r2SCAN+rVV10 run on uncovered (0001) face of ruthenium, band of the symmetric C-H stretch of CH3 bonded to three Ru (one mode per cell) at the reacting site after the step OMe* → O* + CH3* (earlier: OMe is adsorbed alone), cell area 1.0 nm² (remark: the product may have lower forms) finished: average bond length for the stretching mode = 1.116 Å, bond-parallel Cartesian force constant k_∥ between the two bonded atoms = 24.8 eV/Å²
r2SCAN run on extra Mn atom in porous organosilicate dielectric (SiCOH) with 2 CH3 : 3 Si, charge state +2, ground-state site in each structural model, averaged over models (remark: the glass is a bond-switching model) finished: Mn Bader charge = 1.55 e, N↑ − N↓ = 5 μ_B
r2SCAN on HSE06 geometries run on C in No. 227, beryllium substitutional (Be_C), charge -1, spin 1/2, about C3v symmetry, nucleus: C with 3 C at 1.50 Å and 1 Be at 1.79 Å, with the most spin finished: Voronoi spin population of the atom = 0.390 electrons
G0W0@ωB97X-D3(BJ)//ωB97X-D3(BJ) run on gaseous SiCl(NMe2), name: chloro(dimethylamido)silicon (remark: not checked against measurements) finished: negative of the energy of occupied level 12 relative to vacuum, counted from the highest, degenerate levels grouped = 21.3 eV, negative of the energy of occupied level 13 relative to vacuum, counted from the highest, degenerate levels grouped = 23.5 eV, negative of the energy of occupied level 14 relative to vacuum, counted from the highest, degenerate levels grouped = 24.7 eV, negative of the energy of occupied level 15 relative to vacuum, counted from the highest, degenerate levels grouped = 28.3 eV
r2SCAN run on additional C atom in a-Ru70Ta30, in one cell, at the highest saddle of the easiest endless path, with nearby atoms Ru 1.92, Ru 2.03, Ta 2.07, Ta 2.17 Å away, without zero-point energy (remark: not checked against measurements; for H in metallic glasses such barriers are mostly above the measured ones; a learned potential made the glass) finished: activation energy for permeation per atom, referenced to carbon in diamond = 1.20 eV, activation barrier for diffusion = 1.47 eV
PBEsol run on gallium- and gadolinium-codoped wurtzite AlN, with 12.5% and 12.5% of cation sites occupied, respectively, stress-free, single Al36Ga6Gd6N48 special quasirandom structure, lowest-barrier path found without constraints for polarization reversal in 48 formula units (remark: not checked against measurements) finished: ferroelectric switching barrier = 69.0 meV per formula unit
r2SCAN with semicore states run on amorphous oxide with a metal composition of In:Ga:Zn = 1:3:6, Ga atom (bonded to 4 O at 1.82 to 1.89 Å) (the lower in coupling of 2 such), pristine structure from quench run 7 (remark: such values missed their lab check; a learned potential made the glass) finished: ⁷¹Ga quadrupole coupling constant (C_Q) = 13.7 MHz
r2SCAN on HSE06 geometries run on w-AlN, scandium–nitrogen complex (Sc_Al–N_i), charge 0, spin 1/2, about Cs symmetry, nucleus: Al with 5 N at 1.88 to 2.03 Å, 2.01 Å from the atom with the most spin (remark: the isotropic part lacks core polarization) finished: isotropic hyperfine parameter a for ²⁷Al = -36.7 MHz, ²⁷Al anisotropic hyperfine constant b (A∥ = a + 2b) = 1.33 MHz
PBEsol on HSE06 geometries run on 4H-SiC in No. 186, interstitial silver atom (Ag_i), 4H polytype, charge 0, spin 1/2, about Cs symmetry, nucleus: C with 4 Si at 1.87 to 1.96 Å and 1 Ag at 2.30 Å, 1.96 Å from the atom with the most spin, mean of 2 alike (remark: this charge is never the stable one) finished: isotropic ¹³C hyperfine coupling constant = 24.2 MHz, anisotropic ¹³C HFC A_aniso (A∥ = A_iso + 2A_aniso) = 3.17 MHz, Voronoi spin population of the atom = 0.038 electrons
r2SCAN+rVV10 run on Co-substituted ZnO in the layered hexagonal phase, kept flat, with Co at 8.33% cation-site occupancy, fully relaxed, single Zn44Co4O48 SQS (remark: not checked against measurements; a structure has almost no gap, so the k-mesh may be too coarse) finished: energy relative to the wurtzite-type (B4) structure = 108.3 meV per formula unit
PBEsol run on diffusion of the pair of substitutional Sb and a vacancy on Si sites along the Σ11 (113)[1-10] symmetric tilt grain boundary in fluorite CoSi2 (remark: not checked against measurements; a lower path may exist) finished: diffusion barrier along [1-10] = 2.58 eV, diffusion barrier along [33-2] = 2.70 eV, lowest-direction migration energy relative to bulk = 0.95 eV, migration barrier in the easiest direction minus the bulk's, plus the segregation energy = -1.50 eV
HSE06 run on wurtzite GaN in No. 186, beryllium–iron complex (Be_Ga–Fe_Ga), charge -1, spin 5/2, about C1 symmetry, nucleus: Ga with 4 N at 1.94 to 1.96 Å, 3.24 Å from the atom with the most spin (remark: the isotropic part lacks core polarization) finished: smallest-magnitude principal value of the ⁶⁹Ga hyperfine tensor = 5.34 MHz, gallium-69 hyperfine parameter along the principal axis of second-strongest coupling = 6.12 MHz, principal value of A(⁶⁹Ga) with the greatest magnitude = 8.32 MHz
RPBE//r2SCAN+rVV10 run on GaAs(110) (clean surface), etch step (*AsH)(*F)GaF2 → the surface without it + GaF3(g) (GaF3 leaving; once the site has reacted with 3 HF), 1.35 nm² surface cell (remark: not checked against measurements) finished: rxn energy (to sep. products) = 0.97 eV, desorption energy of the gas-phase product = 0.95 eV
ωB97M-V/SMD//B3LYP-D4 run on first transition state in the aqueous cleavage of the Si-N bond of Si(NHSiH3)F2-NHSiH3 (a cluster model of silicon nitride) by two HF, 3 further explicit waters, etchant at 1 mol/L, its parts already together, associative path; at this point: Si-F forms and H transfer finished: Si-N WBO (bond to leaving group) = 0.81, IAO charge on the central Si atom = 1.93 e, IAO-derived partial atomic charge on the N being displaced = -1.20 e, Wiberg index for the partially formed Si-F bond = 0.13
LAK on r2SCAN geometries run on amorphous oxide with a metal composition of In:Ga:Zn = 2:3:1, Zn atom (bonded to 4 O; 2.68 Å from the defect) at an O vacancy (charge 0; the missing O was bonded to 2 Ga and 1 Zn; nearest metals Ga at 1.6 Å, Ga at 1.7 Å, Zn at 2.7 Å, Ga at 3.4 Å and Zn at 3.5 Å) (remark: such values missed their lab check; a learned potential made the glass; the sign means little, as η is near 1) finished: nuclear quadrupole coupling constant C_Q of ⁶⁷Zn = 22.3 MHz
r2SCAN run on monoclinic HfO2, niobium–nitrogen complex (Nb_Hf–N_i), charge 0, on the O site with 3 Hf at 2.04 to 2.14 Å, atom: Nb with 7 O at 1.98 to 2.31 Å and 1 N at 2.02 Å, part of the defect finished: ground-state partial charge on niobium from Bader analysis = 2.73 e
harmonic transition-state theory on RPBE//rev-vdW-DF2 run on SiH3Cl* → SiH3* + Cl* on Co/Si-terminated CoSi(100) with 3.2 Me-amd per nm², 1.56 nm² cell, Me-amd: N,N'-dimethylacetamidinate (remark: the surface itself rearranges; the layer rearranges into a higher form than its reference, and a lower one may exist; it may split as it lands; the layer has a lower arrangement that the search missed; the reactant is unbound in this method, so this means little) finished: log10 k_fwd (s⁻¹) at 200 °C = 2.4, log10 k_fwd (s⁻¹) at 300 °C = 4.3, log10 k_fwd (s⁻¹) at 400 °C = 5.6
HSE06 run on ceria (CeO2) in No. 225, interstitial nickel atom (Ni_i) (remark: a lower state may be missing; less sure for a partly filled d or f shell; r2SCAN misplaces the host's 4f levels; an unsure finite-size correction; the host's gap may be too narrow; this method missed its lab check) finished: charge-state transition level (+6/+5) referenced to the VBM = 0.54 eV, charge-state transition level (+6/+5) under the CBM = 3.09 eV
r2SCAN+rVV10 run on adsorbed platinum cluster of 3 atoms on single-layer MoSe2, lowest total energy among the structures sampled, no cluster-surface reaction (remark: this method missed its lab check) finished: E_b/n relative to isolated adatoms (positive = attractive) = 0.56 eV, adatom detachment energy (one atom, final state an isolated adatom) = 1.45 eV, formation energy per atom with respect to bulk metal = 2.58 eV, average binding energy per atom of the supported cluster, free-atom reference (positive = bound) = 3.53 eV
r2SCAN+rVV10 run on low-k organosilicate glass (SiCOH) with a 1:1 CH3:Si ratio (Si22C22O33H66 supercell), reaction Si-CH3 + CH3OH → Si-OCH3 + CH4 of one molecule with one Si-CH3 bond, unreacted host alone, ahead of attack on Si (linked to 2 O, 2 C) with C leaving (linked to 3 H, 1 Si, at 110°/111°/112° to the bond), for one representative linkage of 1.86 Å (remark: the glass is a bond-switching model) finished: net Bader charge of the silicon atom under attack = 3.04 e, net atomic charge of the leaving C from Bader analysis = -0.75 e
rev-vdW-DF2 run on α-cristobalite SiO2(101) surface with 4.9 single silanol groups per nm², band of the torsion of OH bonded to Si (mixed with the bend of OH bonded to Hf; one mode per cell) at the reacting site after the step Hf-O-H* + Ti(OMe)4 → Hf-O-Ti(OMe)3* + MeOH (earlier: HfCl4 binds at O-H and loses Cl as HCl, then H2O replaces the grafted group's Cl with OH, releasing HCl (three times)), cell area 1.6 nm² (remark: not checked against measurements; the product may have lower forms) finished: integrated IR absorption intensity per cell, polarised along the surface normal = 2.1 km/mol
r2SCAN-D4/SMD//B3LYP-D4 run on the aqueous cleavage of the Si-N bond of SiF-NH at a corner of the cage Si4(NH)6, whose other corners bear H (a cluster model of silicon nitride) by F⁻, 3 further explicit waters, etchant at 1 mol/L, associative path (remark: this method missed its lab check) finished: relative Gibbs energy of TS2 (hydrogen transfer, 25 °C, separated reactants as zero) = 26.0 kJ/mol, Gibbs free energy of the third intermediate (adduct) relative to the separated reactants at 25 °C = 28.0 kJ/mol
PBEsol with spin–orbit coupling + Landauer transport run on S at the symmetric Σ5 (310)[001] tilt GB in W (bcc), at interstitial sites, 6.3 atoms nm⁻² of solute (remark: the same calculation in r2SCAN missed its lab check on pure metals' clean boundaries; the solute changed the boundary's structure; may not be converged) finished: solute-induced increase in specific grain boundary resistance = 1.04 fΩ m², ASR (area-specific resistance) = 2.28 fΩ m², average reflection probability R = 64.8 %, Landauer–Büttiker conductance per unit area = 0.2842 ×10¹⁵ S/m²
optB86b-vdW on r2SCAN geometries run on TiN in Fm-3m, Os on N's site, rich limits set by the pure elements or spontaneous vacancies, ignoring other compounds (remark: not checked against measurements) finished: dissolution energy of Os from bulk Os (Ti-rich) = 6.55 eV, dissolution energy of Os from bulk Os (N-rich) = 9.06 eV
harmonic transition-state theory on r2SCAN+rVV10//rev-vdW-DF2 run on reaction Al(hfac)(CH3)* → Al(hfac)* + CH3* on Al/Cu-terminated θ-CuAl2(101), hfac: hexafluoroacetylacetonate (remark: the same calculation in rev-vdW-DF2 missed its lab check on barriers) finished: log10 k_fwd (s⁻¹) at 200 °C = 4.6, log10 k_fwd (s⁻¹) at 300 °C = 6.0, log10 k_fwd (s⁻¹) at 400 °C = 7.0, 300 °C reverse rate constant per site at unit coverages, log10(k/s⁻¹) = 9.4
PBEsol run on amorphous InGaZnO4 slab bearing 6.9 OH per square nanometer of surface, band of the O-H stretch of weakly hydrogen-bonded OH bonded to Ga (one mode per cell) at the reacting site before the step O-H* + O-AlMe2* → (O)2AlMe* + CH4 (earlier: AlMe3 monomer binds at O-H and loses Me as CH4), cell area 1.2 nm² (remark: such values missed their lab check in r2SCAN+rVV10; one small patch, and a learned potential made the glass) finished: harmonic frequency = 3602 1/cm
rev-vdW-DF2 run on O at a subsurface interstitial site of the Al/Ru-terminated RuAl(110) surface, O in its lowest-energy position at depths up to 2.15 Å, 1.3 atoms nm⁻² finished: maximum displacement of the host atoms = 0.53 Å, host deformation energy = 1.10 eV
HSE06 ΔSCF on r2SCAN+rVV10 geometries run on hydroxylated α-Al2O3 (0001) facet with bridge-bonded OH at a surface concentration of 15.3/nm², Ir atom (in C10H14IrO4; bonded to 3 O, and to 3 O of the surface) of the adsorbed product of the step O-H* + Ir(acac)3 → O-Ir(acac)2* + Hacac, adsorption density 0.73 nm⁻² (remark: not checked against measurements; the product may have lower forms; less sure for a transition metal in a compound) finished: core-level Ir 4f7/2 binding-energy shift (relative to Ir bonded to 6 O in gaseous Ir(acac)3) = -1.03 eV
PBEsol on r2SCAN geometries run on HfC in Fm-3m, Ge migration by the vacancy mechanism, on Hf's site, paired with a vacancy of Hf (remark: the same calculation in r2SCAN missed its lab check) finished: extrinsic diffusion activation energy (fixed vacancy concentration) = 3.03 eV
binary-encounter-Bethe (BEB) theory on G0W0 levels//ωB97X-D3(BJ) run on gaseous SiH3(NSi2H6), name: trisilylamine (TSA) (remark: this method missed its lab check) finished: maximum total EI cross section = 15.0 Å²
harmonic transition-state theory on rev-vdW-DF2 run on reaction Pt(CH3)2(CO)2* → Pt(CH3)(CO)2* + CH3* on Si-terminated PtSi(011) (axes b < a < c) precovered with 5.7 Cl per nm², surface cell area 1.58 nm² (remark: this method missed its lab check on clean surfaces' barriers; the surface itself rearranges; may be too fast, as any rise to the separated fragments isn't counted) finished: log10 k_fwd (s⁻¹) at 200 °C = -7.7, log10 k_fwd (s⁻¹) at 300 °C = -4.4, log10 k_fwd (s⁻¹) at 400 °C = -2.0
HSE06 ΔSCF on r2SCAN+rVV10 geometries run on Cl-terminated Si(111) (one Cl per top-layer Si atom), surface Si atom (bonded to 3 Si, and to F of the adsorbate; 1.3 Å below the adsorbate-free surface's top heavy atom) beside reacted XeF2 (split into Xe (with no bond to the surface) and 2 × F (on Si)), adsorption density 0.87 nm⁻² (remark: its lab check passed, but had no case like this; other products may be lower) finished: E_B(Si 2p3/2) (adsorbate-free surface E_vac = 0, calibrated to one experimental line) = 105.97 eV, Si 2p3/2 binding energy shift relative to the substrate peak = 0.74 eV